Computed values

r2SCAN gives orthorhombic Sr2GeO4 (space group Pna21) a distance to the next valence band of 0.00 eV. r2SCAN gives tetragonal SrCaOTe (space group P4/nmm) a distance to the next valence band of 0.01 eV.